We ran SevenNet-0 (machine-learned potential) on CsLi2Sb [Amm2, No. 38] and found that its formation enthalpy is -0.5 eV per atom.
When BeZn2SeTeS [Cm, No. 8] is calculated with SOGGA11, the cell volume per atom is 22 Å³ per atom.
We ran DFT-PBEsol on MnPd5P [P4/mmm, No. 123] (with the lattice vectors of MnNi5P) and found that its DOS near EF (about ±0.2 eV) is 0.229 states/eV per atom, its spin polarisation in the vicinity of the Fermi level is 64.69 % and its maximum site-projected spin moment is 3.510 Bohr magnetons.
We ran hybrid DFT (HSE06) on Sc6CuAuIn4 [I4/mmm, No. 139] (+1.5% biaxial strain parallel to (001)) and found that its cell volume per atom is 21 Å³ per atom.